Computed values

1. LaIr3B2 (space group P6/mmm, #191): WC density of states N(E) averaged over approximately EF ± 0.4 eV 0.397 states/eV per atom
2. ordered Sn0.5Ge0.5 (space group P3m1, #156): r2SCAN density of states N(E) averaged over approximately EF ± 0.2 eV 0.124 states/eV per atom